DFT results

Formula & Symmetry & System & Functional & Remark & Result \\
\hline
GaCsS$_{2}$-mC16 & - & +0.5% uniaxial strain along [010] & GGA-PBE & - & strain energy -0.001 meV per atom; uniaxial stress σ (positive in tension) 0.073 GPa \\
Zn$_{2}$SSe & P3m1 & -2.4% biaxial strain in the (0001) plane & Stillinger-Weber (force field) & - & strain energy 11.37 meV per atom; mean in-plane stress σ$_{∥}$ (positive = tensile) -3.833 GPa \\
AlInCu$_{2}$Se$_{4}$ & I-4 & +1.5% uniaxial strain along [100] & PET-OMat-S (machine-learned potential) & - & strain energy 0.683 meV per atom; uniaxial stress σ (positive in tension) 0.621 GPa \\
manganese telluride & P6$_{3}$/mmc & -1% biaxial strain in the (0001) plane & SevenNet-l3i5 (machine-learned potential) & doubtful: it relaxed to a cell whose proportions differ from the given one's by over 8% & strain energy 1.305 meV per atom; mean in-plane stress σ$_{∥}$ (positive = tensile) -0.902 GPa \\
In$_{2}$AsN & P-4m2 & -1% biaxial strain in the (001) plane & r²SCAN+rVV10 & - & strain energy 1.467 meV per atom; mean in-plane stress σ$_{∥}$ (positive = tensile) -0.964 GPa \\
Pd$_{6}$GeSi$_{2}$ & P-6 & +1.5% biaxial strain in the (0001) plane & MACE-MPA-0 (machine-learned potential) & - & strain energy 2.429 meV per atom; mean in-plane stress σ$_{∥}$ (positive = tensile) 1.651 GPa \\
nevskite (bismuth monoselenide) & - & +1% biaxial strain in the (0001) plane, other dimensions held & PBE+D3(BJ) & - & strain energy 1.987 meV per atom; mean in-plane stress σ$_{∥}$ (positive = tensile) 1.079 GPa \\
NiAl2O4 & Fd-3m & +1.5% uniaxial strain along [110], other dimensions held & rigid-ion Morse (force field) & - & strain energy 2.319 meV per atom; uniaxial stress σ (positive in tension) 5.228 GPa \\
BST50 & P4/mmm & -2.4% biaxial strain in the (100) plane & revPBE & - & strain energy 15.47 meV per atom; mean in-plane stress σ$_{∥}$ (positive = tensile) -8.461 GPa \\
AlGa$_{7}$N$_{8}$ & Cm & -0.5% uniaxial strain along [010] & MACE-MPA-0+D3(BJ) (machine-learned potential) & - & strain energy 0.239 meV per atom; uniaxial stress σ (positive in tension) -1.359 GPa \\
Ga3AlN4 & Cm & +1% biaxial strain in the (100) plane & PET-MAD-S 1.6 (machine-learned potential) & - & strain energy 3.085 meV per atom; mean in-plane stress σ$_{∥}$ (positive = tensile) 4.326 GPa \\
ZrHfSi$_{2}$O$_{8}$ & I-4m2 & +2.4% uniaxial strain along [100] & PET-MAD-S 1.6 (machine-learned potential) & - & strain energy 6.785 meV per atom; uniaxial stress σ (positive in tension) 8.035 GPa \\
TiO2(B) & C2/m & -1.2% biaxial strain in the (010) plane & Buckingham (force field) & - & strain energy 4.272 meV per atom; mean in-plane stress σ$_{∥}$ (positive = tensile) -4.869 GPa \\
Ti$_{3}$Nb$_{5}$N$_{8}$ & P2/m & -3% uniaxial strain along [010], other dimensions held & MACE-MPA-0 (machine-learned potential) & - & strain energy 14.89 meV per atom; uniaxial stress σ (positive in tension) -15.83 GPa \\
SnGaScMgN$_{4}$ & Pm & +3.6% biaxial strain in the (100) plane, other dimensions held & GGA-PBE & - & strain energy 32.42 meV per atom; mean in-plane stress σ$_{∥}$ (positive = tensile) 9.759 GPa \\
Au$_{3}$Co$_{3}$Ru$_{2}$ & P4mm & -1% uniaxial strain along [100] & MACE-MPA-0 (machine-learned potential) & - & strain energy 0.507 meV per atom; uniaxial stress σ (positive in tension) -1.100 GPa \\
Hf$_{3}$SiO$_{8}$ & Immm & -1.6% uniaxial strain along [010] & GGA-PBE & - & strain energy 4.170 meV per atom; uniaxial stress σ (positive in tension) -7.035 GPa \\
antimony triselenide & - & atomically thin sheet, +2% uniaxial strain along a shortest lattice vector & GGA-PBEsol & - & strain energy 2.188 meV per atom; σ$_{2D}$ (uniaxial, tensile positive) 0.918 N/m \\
Cd2Zn2PbGeO8 & Pmm2 & +4.5% shear strain between [100] and [010] & r²SCAN & - & strain energy 3.102 meV per atom; τ 1.761 GPa \\
Hg$_{2}$Ca$_{3}$ & P4/mbm & +0.75% biaxial strain in the (110) plane & CHGNet 0.3.0 (machine-learned potential) & - & strain energy 0.394 meV per atom; mean in-plane stress σ$_{∥}$ (positive = tensile) 0.274 GPa \\
Pb$_{4}$SSe$_{3}$ & I4/mmm & +2.25% uniaxial strain along [001] & GFN1-xTB (tight binding) & - & strain energy 10.84 meV per atom; uniaxial stress σ (positive in tension) 5.828 GPa \\
AlGaInP$_{3}$ & P3m1 & +2% biaxial strain in the (0001) plane, other dimensions held & GGA-PBEsol & - & strain energy 9.856 meV per atom; mean in-plane stress σ$_{∥}$ (positive = tensile) 3.449 GPa \\
B1 lanthanum arsenide & - & +0.5% uniaxial strain along [111] & GGA-PBEsol & - & strain energy 0.161 meV per atom; uniaxial stress σ (positive in tension) 0.381 GPa \\
ordered MoS$_{0.25}$Se$_{0.25}$Te$_{1.5}$ & P3m1, trigonal & [11-20] axis strained uniaxially by +1.5% & rev-vdW-DF2 & - & strain energy 1.896 meV per atom; uniaxial stress σ (positive in tension) 1.776 GPa \\